Calculated properties

GGA-PBEsol run on Si2CGe (#160), Sb at the Ge position, on 1 of 7 sublattice sites (remark: doubtful: it includes the strain energy of another functional's geometry) finished: substitution energy = 1.2 eV
GGA-PBEsol run on TiWCS (#187), neutral S vacancy defect (next to 6 W), 32-site supercell, all Δμ = 0 relative to the elemental phases finished: formation energy = 0.9 eV